First-principles data

crystal & case & theory & remark & initial-state O 1s binding energy relative to the average for oxygen in the defect-free film [eV] & O 1s binding energy shift in the initial-state approximation, relative to the same atom without the defect [eV] \\
\hline
amorphous InGaZnO4 (cooled at 270 K/ps) & O atom (bonded to 2 In and 2 Zn; 3.57 Å from the defect) at an O vacancy holding one H (charge +1; as H on metal; the missing O was bonded to 1 In, 1 Ga and 2 Zn; nearest metals Ga at 1.9 Å, In at 2.2 Å, Zn at 2.3 Å, Zn at 2.5 Å and Zn at 3.6 Å) & r2SCAN & not checked against measurements; a learned potential made the glass; includes a lasting rearrangement of the glass; without the cell's charged background, about 0.2 eV higher per unit of positive charge; with the core hole its sign may differ & -0.26 & -0.24 \\